First-principles data

compound & space group & theory & remark & result \\
\hline
hexagonal disilicon tritelluride & P6$_{1}$22 & rev-vdW-DF2 & - & total magnetic moment per atom 0.00 μB/atom \\
LiCd2InTe4 & I-42m & AMSET (on r2SCAN's bands) & - & μ$_{n}$ in the cell 253.5 cm2/V·s; hole mobility μ$_{p}$ in the solar cell 33.8 cm2/V·s \\
orthorhombic Sr$_{5}$O$_{3}$ & Cmcm & r2SCAN & - & maximum magnetic moment on an individual atom 0.08 Bohr magnetons; volume magnetization μ$_{0M}$ 0.00 T; absolute DOS spin polarization at E$_{F}$ 15 %; min(E$_{non}$-FM) − E$_{FM}$ 59 meV per magnetic atom \\
tetragonal AlV$_{2}$O$_{4}$ & I4$_{1}$md & r2SCAN+U & - & total magnetic moment per atom 0.00 μB/atom \\
Ni2VSi & P63/mmc & r2SCAN & - & formation energy -0.42 eV atom⁻¹ \\
In2TeSe5 & P-3m1 & r2SCAN+rVV10 & - & crystal density 5.95 g/cm^3; energy relative to the most stable decomposition products 161 meV atom⁻¹; cohesive energy 2.93 eV atom⁻¹; N(E$_{F}$) 0.24 per eV per atom \\
monoclinic CaTa$_{2}$Ni$_{4}$ & C2/m & r2SCAN & the magnetic order is undecided & total magnetic moment per atom 0.01 μB/atom \\
monoclinic Ru$_{2}$O$_{5}$ & C2/c & the learned potential PET-MAD, at its own relaxed structure and not DFT's & - & volume after relaxation with a machine learning potential 10.54 Å3/atom; formation energy from a machine learning potential at its own optimized geometries -0.997 eV atom⁻¹; MLIP energy above competing phases (MLIP-relaxed structures) 20 meV atom⁻¹ \\
rhombohedral Ni$_{3}$PdSb$_{3}$ & R$\bar{3}$m & r2SCAN+rVV10 & - & formation energy -0.25 eV atom⁻¹ \\
orthorhombic Sc$_{6}$MnNi & Pnma & r2SCAN & - & volume per atom 21.3 Å3/atom \\
monoclinic GeIrF$_{8}$ & C2/c & r2SCAN & - & volume per atom 12.5 Å3/atom \\
NbPt3 & Pm-3m & r2SCAN & - & ε$_{d}$ of occupied Pt states -4.40 eV \\